First-principles data

At the DFT (PBEsol) level, TiTaMo3 in Fmm2 shows a density of states within about 0.2 eV of the Fermi level of 0.904 states/eV per atom.

At the hybrid DFT (HSE06) level, a Hf-on-Ga substitution (site 2 of 2) in monoclinic Ga$_{2}$S$_{3}$ in Cc (1 in 12) (remark: doubtful: it includes the strain energy of another functional's geometry) shows a substitution energy of -0.30 eV.

According to HISS, a (0 0 1)-oriented monoclinic NiAu$_{2}$ surface in C2/m (13.4 Å film) has a density of states within about 0.2 eV of the Fermi level of 0.239 states/eV per atom, a spin polarisation near the Fermi level of -0.49 % and a largest spin moment on one atom of 0.983 μB.

At the r2SCAN+D3(BJ) level, rhombohedral MgHg$_{3}$ZnTe$_{5}$ in R3m shows a calculated band gap of 0.19 eV.

Measurements on undoped SrBi2O6 (PbSb2O6 type, P-31m) find a band gap of 1.93 eV. According to LDA+U, a Ti-on-Bi substitution in trigonal SrBi$_{2}$O$_{6}$ in P$\bar{3}$1m (1 in 6) has a calculated widest gap near the Fermi level of 1.308 eV and a calculated gap between filled and empty levels of 0.000 eV.

According to MS-B86bl, a (0 1 0)-oriented orthorhombic Pd$_{2}$Bi surface in Cmc2$_{1}$ (18.2 Å film) (remark: doubtful: it includes the strain energy of another functional's geometry) has a surface energy of 0.83 J/m2.

At the DFT (r2SCAN) level, neutral N in an interstitial position in hexagonal Sc$_{3}$ZnO in P6$_{3}$/m (30-atom cell) shows a largest shift of a host atom of 0.216 Å.

At the DFT (r2SCAN) level, a (100) film of K2MgGeSe4 (about 12 Å thick (on the ordered crystal's own axes)) shows a calculated band gap of 2.43 eV.

According to DFT (PBEsol), a (0 0 1)-oriented rutile HfO$_{2}$ surface (4.8 Å film) has an ionization potential of 4.74 eV.

At the MVS level, a Lu-on-La substitution (site 2 of 2) in monoclinic La$_{3}$Pt$_{2}$Ge$_{4}$ in C2/m (11.1% Lu) shows a density of states within about 0.4 eV of the Fermi level of 0.445 states/eV per atom.

At the DFT (r2SCAN) level, tetragonal Hf$_{2}$ZrCu$_{5}$ in I4/mmm shows a volume of 15.4 Å³/atom.

According to DFT (r2SCAN), a (1 0 0)-oriented tetragonal BaAg$_{2}$Al$_{2}$ surface in I4/mmm (8.9 Å film) has a surface energy of 0.82 J/m2.

At the PET-OMat-S (machine-learned potential) level, trigonal MgYAlGe$_{2}$ in P3m1 shows a formation energy of -0.48 eV/atom.

At the PBEsol+SOC level, a Ge-on-Ta substitution in beta-Li$_{3}$TaO$_{4}$ (1 in 4) shows a net spin moment of the cell of 0.999 μB, a largest spin moment on one atom of 0.386 μB and a largest orbital moment on one atom, in size of 0.002 μB.

According to hybrid DFT (HSE06), a (1 0 0)-oriented triclinic CuNb$_{2}$O$_{6}$ surface in P$\bar{1}$ (3.6 Å film) (remark: not the ground state) has an ionization potential of 7.43 eV.

At the DFT (PBEsol) level, orthorhombic Ba$_{2}$TiRuO$_{6}$ in Cmmm shows a density of states within about 0.4 eV of the Fermi level of 0.376 states/eV per atom, a spin polarisation near the Fermi level of -2.39 % and a largest spin moment on one atom of 0.237 μB.